{"compound": "single Mo impurity atom in glassy SiOₓ with x = 1.5", "system": "charge state 0, averaged over cells", "method": "r2SCAN meta-GGA", "remark": "not checked against measurements; the glass is a bond-switching model; an electronic state is unsure", "barrier to migrate 10 Å from its lowest site [eV]": 3.58}
{"compound": "HfO2(-111) (monoclinic, hydroxylated, 2.3 terminal OH nm⁻² + 2.3 bridging OH nm⁻²)", "system": "surface Hf atom (bonded to 6 O and H; 1.7 Å below the adsorbate-free surface's top heavy atom) beside intact adsorbed Hf(NEt2)4, θ = 0.57 nm⁻²", "method": "PBEsol ΔSCF on r2SCAN+rVV10 geometries", "remark": "its lab check passed, but had no case like this; at best metastable, as a reacted form is lower; less sure, as electrons probably drifted into a level that the hole pulls down; less sure for a transition metal in a compound", "core-level Hf 4f7/2 binding-energy shift (relative to the substrate's own line) [eV]": 0.02}